Simulation summary

HSE06 hybrid DFT run on B-O₅Ta₂, substitutional Zn on the Ta site (Zn_{Ta}) (remark: the host's gap is unsure) finished: transition level above valence band (+2/+1) = 1.56 eV, transition level below conduction band (+2/+1) = 3.20 eV, transition level above valence band (+1/-3) = 1.64 eV, transition level below conduction band (+1/-3) = 3.12 eV